Computed values

Ta2MnFe3 (R-3m) by r²SCAN → heat of formation -0.09 eV per atom
Br8 Ga2 Pa1 Pb1 (P2/m) by r2SCAN+rVV10 → effective mass m_n* for electrons 4° away from [10−1] 4.3 m_e, electron effective mass m_e* along the b direction 18 m_e, effective mass m_n* for electrons 6° away from [101] 25 m_e
Mn1 Nb1 Ru2 (Fm-3m) by r²SCAN (remark: metallic, and in good metals electrons carry most of the heat) → ratio of bulk modulus to shear modulus 2.31, longitudinal sound velocity 6.01 km s⁻¹, sound velocity v_T (shear mode) 3.15 km s⁻¹, average sound velocity 3.52 km s⁻¹, Debye temperature θ_D 427 K, minimum phonon thermal conductivity 1.1 W/(m·K)
C13H8F2N4S (C2/c) by r2SCAN+rVV10 shifted to the HSE06 gap → index of refraction along c at a wavelength of 589 nm 1.69, index of refraction along b at a wavelength of 589 nm 2.08, refractive index at 589 nm normal to the bc plane 2.22
In3 Pd4 Y1 (P4/mmm) by r²SCAN → reflectance at 450 nm 43 %, reflectance at 550 nm 48 %, reflectance at 633 nm 46 %, reflectance at 650 nm 49 %
Na3 Np1 S4 (P2/c) by r²SCAN → Np spin moment magnitude (with SOC) 2.19 μ_B
Co1 O6 Pt1 Sr3 (C2/c) by HSE → theoretical bandgap 4.06 eV
C9H13N3O3 (P-1) by r2SCAN+rVV10 → first-neighbor distance r(H–O) 1.03 Å, first-neighbor distance r(C–H) 1.08 Å, first-neighbor distance r(C–O) 1.26 Å, first-neighbor distance r(C–N) 1.31 Å, minimum N–N interatomic distance 1.35 Å
SmYNBr3 (C2/m) by r2SCAN+rVV10 → conduction-band effective mass 1.40 m_e
Br6 Li2 W1 (R-3) by r2SCAN+U+rVV10 → electron density-of-states effective mass 0.99 m_e, effective density of states at the conduction band edge at 300 K 2.5e+19 cm⁻³, ΔE to next CB (same spin) 2.58 eV, energy of the opposite-spin conduction band minimum above the CBM 1.18 eV, hole effective mass 2.1 m_e, hole density-of-states effective mass 3.8 m_e
Al1 Ca1 Rh1 (Pbcm) by r²SCAN → first-neighbor distance r(Rh–Al) 2.46 Å, first-neighbor distance r(Ca–Rh) 2.94 Å
Mg1 Rh5 Y4 (P4/mmm) by r²SCAN → elastic shear modulus 46.0 GPa, Young's modulus (Y) 122 GPa, Poisson's ratio 0.33, mass per unit volume 7.85 g/cm3, bulk modulus −V(∂P/∂V) 118 GPa, Ranganathan–Ostoja-Starzewski anisotropy index 0.06